First-principles data

GW (G0W0 from HSE06) predicts that SrLa2S2F4 (space group No. 139) ((001) in-plane biaxial strain of +0.5%) has a theoretical band gap of 3.67 eV.